DFT results

HSE06 run on α-GaN, Fe–P defect pair (Fe(Ga)–P(N)), charge -1, spin 2, about Cs symmetry, nucleus: Ga with 4 N at 1.91 to 1.96 Å, 3.14 Å from the atom with the most spin, mean of 2 alike (remark: the isotropic part lacks core polarization) finished: isotropic ⁶⁹Ga hyperfine coupling a = 13.7 MHz, axial ⁶⁹Ga hyperfine coupling b (A∥ = a + 2b) = 0.82 MHz
HSE06 run on beta-Ga₂O₃ in C2/m, Sr dopant on a Ga site, charge +1, spin 1, on the Ga site with 6 O at a mean 2.00 Å, about Cs symmetry, nucleus: Ga with 4 O at 1.82 to 1.87 Å, 2.9 Å from the atom with the most spin, mean of 2 alike (remark: a lower, rearranged state exists; the isotropic part lacks core polarization) finished: isotropic ⁶⁹Ga hyperfine coupling a = -18.3 MHz, axial ⁶⁹Ga hyperfine coupling b (A∥ = a + 2b) = -0.38 MHz
r2SCAN on HSE06 geometries run on zinc-blende GaP in F4̄3m, Zn–Zn defect pair (Zn(Ga)–Zn(Ga)), charge -1, spin 1/2, about C2v symmetry, nucleus: Ga with 4 P at 2.32 to 2.37 Å, 2.32 Å from the atom with the most spin, mean of 2 alike (remark: probably depends on the cell's size; the isotropic part lacks core polarization; in a test radical the isotropic part was over 25% off the all-electron value) finished: isotropic ⁶⁹Ga hyperfine coupling a = -29.6 MHz, axial ⁶⁹Ga hyperfine coupling b (A∥ = a + 2b) = -0.98 MHz
DD-PBE0 on HSE06 geometries run on zinc-blende GaAs in F4̄3m, Ir at an interstitial site, charge +2, spin 1/2, about Cs symmetry, nucleus: Ga with 4 As at 2.44 to 2.47 Å, 4.1 Å from the atom with the most spin, mean of 2 alike (remark: the isotropic part lacks core polarization) finished: isotropic ⁶⁹Ga hyperfine coupling a = 88.1 MHz, axial ⁶⁹Ga hyperfine coupling b (A∥ = a + 2b) = 7.07 MHz